HSE06-D3(BJ)//r²SCAN+rVV10 run on α-cristobalite SiO2(101) with a single-silanol surface concentration of 4.9 × 10¹⁴ cm⁻², reaction O-SiCl3* + OH → O-SiCl2(OH)* + Cl (ligand's substitution by a radical; following O-H* + SiCl4 → O-SiCl3* + HCl; the grafted Si is bonded to one O of the surface), slab area 1.63 nm² per cell (remark: not checked against measurements) finished: adsorption energy prior to reaction (negative values indicate binding) = -0.07 eV, reaction energy from separated reactants to separated products = -0.86 eV, overall reaction energy at the most favourable site found (isolated reactants → isolated products) = -1.11 eV, reaction energy ΔE_r before product desorption, referenced to the separated reactants = -1.17 eV, energy change on desorption of the product molecule (adsorbed → gas) = 0.31 eV